{"formula": "hexagonal CdSe(10-10) slab", "case": "7.5 Å film", "xc": "PBE+D3(BJ)", "specific surface energy [J m⁻²]": 0.40}
{"formula": "Hg5Se2Te3", "sg": "R3m", "case": "(11-20) surface, 4.6 Å film", "xc": "PBE", "specific surface energy [J m⁻²]": 0.06}
{"formula": "tetragonal ZrLuSb(100) slab", "sg": "I4/mmm, tetragonal", "case": "8.5 Å film", "xc": "PET-OMat-S (machine-learned potential)", "specific surface energy [J m⁻²]": 1.19}
{"formula": "orthorhombic ZnHgCdTe3(100) slab", "sg": "Imm2, orthorhombic", "case": "6.7 Å film", "xc": "PBEsol", "specific surface energy [J m⁻²]": 0.27}
{"formula": "wurtzite ZnSe(10-10) slab", "case": "6.9 Å film", "xc": "PET-OMat-S (machine-learned potential)", "specific surface energy [J m⁻²]": 0.26, "measured": "ZnSe (F-43m): surface energy = 0.6 J/m² ((110) face, fracture energy, fracture experiments)"}
{"formula": "GaCsS2-mC16(001) slab", "case": "11.1 Å film", "xc": "MACE-MPA-0+D3(BJ) (machine-learned potential)", "specific surface energy [J m⁻²]": 0.53}
{"formula": "L12 Cu3Pd(111) slab", "sg": "Pm-3m, cubic", "case": "8.6 Å film", "xc": "PBE", "specific surface energy [J m⁻²]": 1.31}
{"formula": "rhombohedral MgS2(11-20) slab", "sg": "R-3m, rhombohedral", "case": "3.9 Å film", "xc": "r2SCAN", "remark": "doubtful: it includes the strain energy of another functional's geometry", "specific surface energy [J m⁻²]": 0.53}
{"formula": "rhombohedral GaInAsSb(11-20) slab", "sg": "R3m, rhombohedral", "case": "6.6 Å film", "xc": "PW91", "remark": "doubtful: it includes the strain energy of another functional's geometry", "specific surface energy [J m⁻²]": 0.47}
{"formula": "monoclinic CoLiF4(010) slab", "sg": "P21/c, monoclinic", "case": "4.8 Å film", "xc": "MACE-MPA-0 (machine-learned potential)", "remark": "not the ground state", "specific surface energy [J m⁻²]": 0.30}
{"formula": "CuInO2", "sg": "P3m1", "case": "(11-20) surface, 3.5 Å film", "xc": "SevenNet-0 (machine-learned potential)", "specific surface energy [J m⁻²]": 0.39}
{"formula": "orthorhombic NiPtV(010) slab", "sg": "Imm2, orthorhombic", "case": "5.5 Å film", "xc": "RPBE", "remark": "doubtful: it includes the strain energy of another functional's geometry", "specific surface energy [J m⁻²]": 2.71}
{"formula": "Ta2O5", "sg": "Cmmm", "case": "(010) surface, 13.1 Å film", "xc": "optB88-vdW", "remark": "doubtful: it includes the strain energy of another functional's geometry", "specific surface energy [J m⁻²]": 0.90}
{"formula": "PtTe", "sg": "R-3m", "case": "(10-11) surface, 6.8 Å film", "xc": "PBEsol", "specific surface energy [J m⁻²]": 0.67}
{"formula": "wurtzite GaAs(10-10) slab", "case": "13.8 Å film", "xc": "rSCAN", "remark": "doubtful: it includes the strain energy of another functional's geometry", "specific surface energy [J m⁻²]": 0.61, "measured": "GaAs (F-43m): surface energy = 0.87 J/m² ((110) face, fracture energy, fracture experiments)"}
{"formula": "rhombohedral ordered Sc0.5In0.5N(11-20) slab", "sg": "R-3m, rhombohedral", "case": "4.9 Å film", "xc": "PBEsol", "specific surface energy [J m⁻²]": 2.35}
{"formula": "tetragonal NiCoFe2(110) slab", "sg": "P4/mmm, tetragonal", "case": "6.1 Å film", "xc": "PBEsol", "specific surface energy [J m⁻²]": 2.31}
{"formula": "monoclinic ordered AlAs0.25Sb0.75(010) slab", "sg": "Cm, monoclinic", "case": "6.4 Å film", "xc": "TPSS", "remark": "doubtful: it includes the strain energy of another functional's geometry", "specific surface energy [J m⁻²]": 0.59}
{"formula": "cubic CdS(110) slab", "sg": "F-43m, cubic", "case": "8.3 Å film", "xc": "PBE", "specific surface energy [J m⁻²]": 0.34}
{"formula": "R-Nb2O5(100) slab", "sg": "C2/m, monoclinic", "case": "19.3 Å film", "xc": "RPBE", "remark": "doubtful: it includes the strain energy of another functional's geometry", "specific surface energy [J m⁻²]": 0.39}
{"formula": "orthorhombic CuLiBr2(100) slab", "sg": "Pmn21, orthorhombic", "case": "8.0 Å film", "xc": "LDA", "remark": "doubtful: it includes the strain energy of another functional's geometry", "specific surface energy [J m⁻²]": 0.31}
{"formula": "orthorhombic NbVO4(100) slab", "sg": "Imm2, orthorhombic", "case": "4.0 Å film", "xc": "PBE", "specific surface energy [J m⁻²]": 0.37}
{"formula": "FeB-type TiSi", "sg": "Pnma", "case": "(100) surface, 9.7 Å film", "xc": "PBE", "remark": "doubtful: it includes the strain energy of another functional's geometry", "specific surface energy [J m⁻²]": 2.37}
{"formula": "orthorhombic WTa(010) slab", "sg": "Cmm2, orthorhombic", "case": "9.2 Å film", "xc": "EAM (force field)", "specific surface energy [J m⁻²]": 2.25}